Simulation summary

1T-SnSe2 (space group P-3m1) (+1.5% biaxial strain in the (10-10) plane) was studied in HSE06+D3, where its calculated smallest direct gap equals 1.907 eV, its hole mass (harmonic mean over directions) equals 0.432 m_e, its energy relative to the unstrained cell equals 2.899 meV/atom and its mean in-plane stress, positive in tension equals 0.841 GPa. In experiments on unstrained SnSe2 (CdI2 type, P-3m1), the smallest direct gap is 1.97 eV (single crystal, 77 K, allowed direct transitions, optical absorption edge).

Within r2SCAN+D3(BJ), S3Se5W4 (space group Cm) (ε = +1.5% along [010], all other strain components zero) is found to have a calculated smallest direct gap of 1.482 eV.

AlInS4Sr (space group P4/nbm) (same cell size and shape as SrGaAlS4) was studied in evGW@r2SCAN, where its calculated smallest direct gap equals 5.068 eV.

krypton (space group Fm-3m) (pressure: 4 GPa) was studied in LDA, where its calculated smallest direct gap equals 7.202 eV. In the lab, Kr (solid, Fm-3m) at ambient pressure shows a band gap of 11.7 eV.

CH3Cl3Sn (space group Pnma) (shear strain of +3.6% between the [001] and [010] directions) was studied in r2SCANh, where its calculated smallest direct gap equals 5.032 eV.

Within r²SCAN, AlAs6BGa4 (space group P3m1) is found to have a calculated smallest direct gap of 0.240 eV.

BaK2GeSSe3 (space group P1) (on the lattice of BaAg2GeSSe3) was studied in GGA-PBEsol, where its calculated smallest direct gap equals 1.248 eV.

Within HSE06, MgCN2 (space group R-3m) (-1% biaxial strain in the (11-20) plane) is found to have a calculated smallest direct gap of 5.832 eV, a hole mass (harmonic mean over directions) of 1.127 m_e, an energy relative to the unstrained cell of 2.040 meV/atom and a mean in-plane stress, positive in tension of -3.025 GPa.

Within r2SCAN+rVV10, C26H10N4 (space group P-1) (pressure: 8 GPa) (remark: doubtful: the cell isn't fully relaxed) is found to have a calculated smallest direct gap of 0.355 eV.

Bi4Br2Ru (space group I4/m) was studied in TASK (remark: doubtful: the cell's symmetry or starting geometry may have kept it from a lower structure), where its calculated smallest direct gap equals 0.978 eV.

Cd3S3TeZn (space group P3m1) (-1% [11-20] uniaxial strain) was studied in CAM-B3LYP, where its calculated smallest direct gap equals 3.090 eV.

Within HSE06, BaBi4CaMg4 (space group Cmme) is found to have a calculated smallest direct gap of 0.566 eV.

neon (space group Im-3m) was studied in TASK, where its calculated smallest direct gap equals 17.57 eV. Experiment gives Ne (solid, Fm-3m) a band gap of 21.4 eV (between occupied and unoccupied single-particle bands).

Ba3As2P (space group P-62m) was studied in HSE06, where its calculated smallest direct gap equals 1.145 eV.

Within HSE06+D3, C6H8N2 (space group P21/c) is found to have a calculated smallest direct gap of 4.289 eV and a hole mass (harmonic mean over directions) of 1.704 m_e.

Cs4RbKSb2 (space group P-6m2) was studied in GGA-PBEsol, where its calculated smallest direct gap equals 0.416 eV.